Computed values

rVV10 gives MgSnGe2O6 (R3) a formation energy of -1.83 eV/atom.